[GW (G₀W₀@PBEsol)] cubic Rb2S, at p = 2 GPa: theoretical band gap = 3.8 eV
[DFT-PBEsol] Hf2N2S (P-3m1), at p = 6 GPa: volume = 13 Å³/atom